{"formula": "Mo-for-Si substitution at the Σ11 (113)[1-10] symmetric tilt grain boundary in cubic fluorite-type CoSi2", "case": "substituting for Si 1.1 Å from the boundary plane, one solute atom per 0.94 nm²", "xc": "r²SCAN", "remark": "not checked against measurements; the solute relaxes over 1 Å off that site", "solute binding energy relative to a substitutional site in bulk CoSi2, negative if bound [eV]": 0.29}
{"formula": "amorphous In-Ga-Zn oxide (In:Ga:Zn = 1:3:2)", "case": "O atom (bonded to 1 In, 1 Ga and 1 Zn at 1.81 to 2.17 Å), defect-free, quenched sample 7", "xc": "HSE06 on r²SCAN geometries", "remark": "such values missed their lab check; a learned potential made the glass", "C_Q(¹⁷O) [MHz]": 4.90}